compound	space group	system	theory	remark	result
NbNi$_{2}$Si$_{2}$	I4/mmm, No. 139	point defect Al$_{Ni}$, 1-in-10 replacement	r2SCAN	-	lattice constant a 3.578 angstrom; length of lattice vector c 10.10 angstrom; average distance from the dopant site to its 4 nearest neighbors 2.407 angstrom; per-atom volume change ΔV/V$_{0}$ 1.362 %
Sn$_{4}$Cd$_{2}$Te$_{5}$S	Cmmm, No. 65	-	OFR2	-	computed E$_{g}$ 0.00 eV
K$_{2}$CdCl$_{4}$(100) slab	C2/m, No. 12	film 11.5 angstroms in thickness	r2SCAN	-	ionization potential (IP) 6.49 eV
CoPt$_{4}$(10-11) slab	R-3m, No. 166	film 9.4 angstroms in thickness	PET-OMat-S (machine-learned potential)	-	γ$_{surf}$ 2.17 J/m^2
delafossite PdCoO$_{2}$	R-3m, No. 166	point defect W$_{Co}$, 14.3% W doping	LDA	-	average DOS within approximately ±0.4 eV of the Fermi level 0.522 states/eV per atom
Ge$_{2}$As$_{2}$Te$_{5}$	P-3m1, No. 164	point defect Re$_{Ge}$, 12.5% Re doping	TASK	doubtful: the moment doesn't fit the electron count, so bands are partly filled on this k-mesh	total magnetization of the cell 1.444 μ_B; highest spin moment of any atom 1.263 μ_B
V$_{9}$W(010) slab	P2$_{1}$/m, No. 11	film 8.4 angstroms in thickness	r2SCAN	-	average DOS within approximately ±0.2 eV of the Fermi level 1.365 states/eV per atom
Ga7AlAs8	Fmm2	In substituting for Ga (site 2 of 3), 1 in 14	BEEF-vdW	doubtful: it includes the strain energy of another functional's geometry	energy of substitution 0.40 eV